| formula | system | method | d(S–Sn) to the closest Sn atom [Å] | spring constant for stretching between sulfur and the closest tin atom [eV/Å²] | distance from S to each of its 2nd to 3rd closest Sn neighbors [Å] | radial force constant kr between S and each of the 2nd to 3rd closest neighbouring Sn atoms [eV/Å²] | d(S–O) to the closest O atom [Å] | spring constant for stretching between sulfur and the closest oxygen atom [eV/Å²] |
|---|---|---|---|---|---|---|---|---|
| tetragonal rutile SnO2 | S(O), uncharged | r²SCAN | 2.31 | 13.8 | 2.34 | 12.1 | 2.80 | 4.1 |